Simulation summary

1. tetragonal NbPdZn2 in P4/mmm, no. 123, (110) surface, 8.1 Å slab: DFT-PBEsol surface formation energy 1.84 J m-2
2. orthorhombic VW2Si6 in C222, no. 21, (001) surface, 12.9 Å slab: hybrid DFT (HSE06) (remark: doubtful: it includes the strain energy of another functional's geometry) surface formation energy 2.37 J m-2